First-principles data

Task: estimate the HSE06-D3(BJ)//r2SCAN+rVV10 result for the reaction GeH4(g) → GeH3* + H* (dissociative adsorption) at the two atoms of one dimer (bare Si and bare Si) on H/Si(001)-(2×1), H-covered everywhere but the reaction site (lateral cell area of 2.36 nm²) (remark: r2SCAN+rVV10 missed its lab check on barriers).
Answer: surface reaction barrier from the adsorbed reactant, E_act 0.30 eV, ΔE‡ measured from the infinitely separated reactants -0.14 eV, barrier for the reverse reaction 2.45 eV and overall reaction barrier, maximum energy rise from any state to a subsequent state 0.30 eV